## ThMg₁₆Si₇O₃₂ (space group P4̄3m)
r²SCAN0 results
magnetic moment: 0.00 μB per atom

## PdRuSc₂ (space group Pmma)
r2SCAN results
magnetic moment: 0.00 μB per atom

## Zn₂Cd₉Hg₉Te₄S₁₆ (space group P2)
r²SCAN+rVV10 results
magnetic moment: 0.00 μB per atom

## Hf₅Pa₃Sr₂N₁₀ (space group C2/m)
r2SCAN results
magnetic moment: 0.00 μB per atom

## AlNbMoO6 (space group Cmmm)
r²SCAN+rVV10 results
magnetic moment: 0.00 μB per atom

## RuPb₂O₆ (space group P4₂/mnm)
r2SCAN results
magnetic moment: 0.00 μB per atom

## Ti₅Cs₂O₁₀ (space group Cmcm)
r2SCAN results
remark: the magnetic order is undecided
magnetic moment: 0.12 μB per atom

## WRu2Os (space group Cmcm)
r2SCAN results
magnetic moment: 0.00 μB per atom